CsRb2K(TeO3)2 (space group P-3), (01-12) surface, against: Si
functional: band alignment (HSE06, as a correction to r2SCAN+rVV10)
ΔEc relative to Si (HSE06, lowest-energy surface): 4.28 eV
HSE06 hole injection barrier from silicon at the most stable surface: -0.56 eV
minimum band offset relative to silicon (HSE06): -0.56 eV

(001)-oriented Rb₄Bi₂Si₂O₇(CO₃)₂ surface (space group C2, no. 5), against: Si
functional: band alignment (HSE06, as a correction to r2SCAN+rVV10)
ΔEc relative to Si (HSE06, lowest-energy surface): 4.35 eV
HSE06 hole injection barrier from silicon at the most stable surface: -0.16 eV
minimum band offset relative to silicon (HSE06): -0.16 eV

(010)-oriented GaVI₂Cl surface (space group Cmcm, no. 63), against: Si
functional: band alignment (HSE06, as a correction to r2SCAN+rVV10)
ΔEc relative to Si (HSE06, lowest-energy surface): 1.98 eV
HSE06 hole injection barrier from silicon at the most stable surface: -0.37 eV
minimum band offset relative to silicon (HSE06): -0.37 eV

(0001)-oriented Rb₃Na(TeO₃)₂ surface (space group P3̄, no. 147), against: Si
functional: band alignment (HSE06, as a correction to r2SCAN+rVV10)
ΔEc relative to Si (HSE06, lowest-energy surface): 4.15 eV
HSE06 hole injection barrier from silicon at the most stable surface: -0.49 eV
minimum band offset relative to silicon (HSE06): -0.49 eV